| formula | symmetry | theory | remark | result |
|---|---|---|---|---|
| a-HfSiO4/Lu3Ca interface | - | r²SCAN | a learned potential made the glass; this method failed a lab check: effective work function on HfO₂ | effective work function 3.62 eV |
| chalcopyrite BeSiAs2 | - | a fit to the RPA's screening (on r²SCAN's bands) | - | inverse range of the screening 1.24 Å⁻¹ |
| A15 W (111) deposited on Mg (0001) | - | r²SCAN+rVV10 | - | work of separation 3.00 J/m²; shortest distance across 2.74 Å; contact potential 0.567 eV |
| BaZrO3 (100)/TiO2 (100) (P42/mnm) stack | - | r²SCAN+rVV10 with HSE06 band edges | - | valence offset (film less substrate) 0.288 eV; conduction offset (film less substrate) 1.59 eV |
| In2Se3 (10-10) deposited on LaVO4 (001) | - | r²SCAN+rVV10 | - | work of separation 0.642 J/m²; shortest distance across 2.20 Å; interface dipole 0.593 eV |
| YF3 (010)/KO (010) stack, fit 2 | - | r²SCAN+rVV10 with HSE06 band edges | - | valence offset (film less substrate) -6.56 eV; conduction offset (film less substrate) -0.480 eV |
| LaBi (100) deposited on NbB2 (10-11) | - | r²SCAN+rVV10 | - | work of separation 1.47 J/m²; shortest distance across 2.65 Å; contact potential -0.686 eV |
| AlTa3C2 MAX phase | - | r²SCAN | - | magnetic moment 0.00 μB per atom |
| Nb5Si3 (110) deposited on ZnO2H2 (001), fit 2 | - | r²SCAN+rVV10 | - | shortest distance across 2.15 Å; interface dipole 0.179 eV |
| PtSi (100) deposited on BaZrO3 (100), fit 2 | - | r²SCAN+rVV10 | this method failed a lab check: work of separation | work of separation 1.98 J/m² |
| rhombohedral Al2O3 (01-12)/BaI2 (001) stack, fit 2 | - | r²SCAN+rVV10 with HSE06 band edges | - | valence offset (film less substrate) -1.90 eV; conduction offset (film less substrate) 2.40 eV |
| V2AlC (0001)/cubic ZrO2 (111), fit 2 | - | r²SCAN+rVV10 with HSE06 band edges | this method failed a lab check: a barrier's change between two metals on one substrate | electron barrier 0.891 eV; hole barrier 4.10 eV |
| YH2 (111) deposited on La4Ti3O12 (0001) | - | r²SCAN+rVV10 | - | shortest distance across 2.28 Å; interface dipole 0.953 eV |
| IrTa on amorphous HfO2 | - | r²SCAN with HSE06 band edges | a learned potential made the glass; doubtful | hole barrier 3.89 eV |
| orthorhombic Rh3Si4 | No. 62 | r²SCAN | - | formation energy -0.74 eV per atom |
| ZrB2 (10-11) deposited on MgO (100) | - | r²SCAN+rVV10 | - | shortest distance across 2.37 Å; interface dipole 1.56 eV |
| Nd2O2Se (01-11) deposited on tetragonal BaTiO3 (100) | - | r²SCAN+rVV10 | - | work of separation 1.59 J/m²; shortest distance across 1.96 Å; interface dipole -0.573 eV |
| Fd-3m Si(110) on R-3m Bi2Te3(0001), fit 2 | - | r²SCAN+rVV10 with HSE06 band edges | - | valence offset (film less substrate) 0.00233 eV; conduction offset (film less substrate) 0.856 eV |
| NbAu2 (11-20) deposited on WC (10-10) | - | r²SCAN+rVV10 | - | work of separation 4.05 J/m²; shortest distance across 1.99 Å; contact potential -0.356 eV |
| BaAl2O4 (0001) deposited on trigonal La2O3 (0001) | - | r²SCAN+rVV10 | - | work of separation 1.84 J/m²; shortest distance across 1.77 Å; interface dipole -0.174 eV |
| (101)-oriented monoclinic CuGe2As3 surface | No. 9 | r²SCAN+rVV10 | - | surface energy 0.83 J/m² |
| interface of PbTi0.75Zr0.25O3 with PbSnO3, strained to KTaO3 (001) | - | a dielectric-dependent hybrid + SOC | - | hole barrier from the first layer into the second 0.474 eV; computed first layer's gap 2.48 eV; computed second layer's gap 3.18 eV |
| PtAl (110) deposited on InAs (110) | - | r²SCAN+rVV10 | this method failed a lab check: work of separation | work of separation 1.57 J/m² |
| MgAu (111)/RuTe2 (111), fit 3 | - | r²SCAN+rVV10 with HSE06 band edges | this method failed a lab check: a barrier's change between two metals on one substrate | electron barrier -0.495 eV; hole barrier 1.20 eV |